Calculated properties

compound & symmetry & case & theory & result & measured \\
\hline
ScZr4In5 & P4/mmm & (101) surface, t_film = 9.3 Å & PBEsol & work function φ 3.77 eV & - \\
Cu3AsS4 & I-42m & phosphorus-on-arsenic substitution (P(As)), 1 out of 4 & PBEsol & energy of substitution -0.55 eV & - \\
Sc2Ni6Si & - & (100) thin film, about 8 Å thick, orientation given in the ordered crystal's axes, with cobalt in place of the outermost nickel & vdW-DF-cx & magnetization M 0.25 μB/atom & - \\
Ga4AlSb5 & Cm & neutral vacant gallium site (Va(Ga)) (site 3 of 4), supercell of 30 atoms & LDA & net spin magnetisation per cell 0.948 Bohr magnetons; maximum site-projected spin moment 0.081 Bohr magnetons & - \\
In3P2As & P-4m2 & Fe substituting for In (site 2 of 3), 1 in 24 & HSE06 & calculated largest spacing between adjacent energy levels near the Fermi level 0.923 eV; calculated ε(lowest unoccupied) − ε(highest occupied) 0.923 eV; net spin magnetisation per cell 5 Bohr magnetons; maximum site-projected spin moment 3.815 Bohr magnetons & - \\
ramsdellite titanium dioxide & - & nickel-on-titanium substitution (Ni(Ti)), 1 out of 8 & HSE06 & calculated largest spacing between adjacent energy levels near the Fermi level 2.597 eV; calculated ε(lowest unoccupied) − ε(highest occupied) 2.597 eV & undoped TiO2 (anatase, I41/amd): band gap = 3.28 eV (commercial powder, 9 m2/g) \\
CaMg2Cu2 & I4/mmm & - & r2SCAN & near-Fermi-level density of states (DOS, window half-width ≈ 0.4 eV) 0.440 states/eV per atom & - \\
RbAgS3 & C2/c & - & PBEsol & bulk modulus B 17 GPa & - \\
Pd6BBi2 & Fm-3m & - & PET-OMAD-S (machine-learned potential) & enthalpy of formation -0.28 eV atom⁻¹ & - \\
Mg3SnSe4 & I-42m & (100) surface, 6.1 Å film & HSE06 & calculated band gap 1.78 eV & - \\
MgAg6Al & P4/mmm & - & HSEsol & near-Fermi-level density of states (DOS, window half-width ≈ 0.4 eV) 0.243 states/eV per atom & - \\
lead diselenide & I4/mcm & vanadium-on-lead substitution, V doping level: 12.5% & r2SCAN & cell parameter a 6.400 Å; lattice parameter c 7.711 Å; avg. dopant–NN distance (8 neighbors) 2.857 Å; ΔV/V (per-atom volumes) -3.519 % & - \\
TiAgAl2 & I-4m2 & (100) surface, t_film = 7.8 Å & HLE17 & work function φ 4.49 eV & - \\
CaY2Ag6 & P6/mmm & - & PBEsol & near-Fermi-level density of states (DOS, window half-width ≈ 0.4 eV) 0.589 states/eV per atom & - \\
RaB2PbO6 & R-3 & neutral F interstitial, 30-atom cell & r2SCAN & largest host-atom relaxation distance 0.311 Å & - \\
Cs2MnBr6 & - & (111) thin film, ~12 Å thick, indexed on the ordered crystal's axes & PBEsol & maximum site-projected spin moment 2.954 Bohr magnetons & - \\
Co2AuSn4 & R-3m & - & MACE-MPA-0 (machine-learned potential) & bulk modulus B 99 GPa & - \\
Sn2MnTe4 & C2/m & - & HSEsol & magnetization M 0.56 μB/atom & - \\
RuAsP & P2/m & - & LDA & calculated ε(lowest unoccupied) − ε(highest occupied) 0.196 eV & - \\
beta-MoNi4 & - & (101) surface, t_film = 6.0 Å & PBEsol & γ_surf 3.17 J/m² & - \\
La3RhAl3Sn2 & P-62m & - & SevenNet-0 (machine-learned potential) & stiffness matrix element C44 26.04 GPa; νH 0.405; longitudinal wave velocity of the polycrystalline aggregate 3.551 km/s; transverse acoustic velocity vT in polycrystalline form 1.421 km/s; θD from elastic constants 164.5 K & - \\
BaIn6AlGa & P4mm & - & HSE06 & average volume per atom 26.7 Å³/atom & - \\
AuCoF6 & P-1 & two-dimensional crystal, N = 3 layers & rVV10 & ionization energy 8.24 eV & - \\
strontium orthosilicate & Fddd & (010) surface, t_film = 12.7 Å & HSE06 & mean NN distance 1.858 Å; separation of the film's two opposite outermost atomic planes 12.00 Å; separation of the closest pair of atoms 1.619 Å & - \\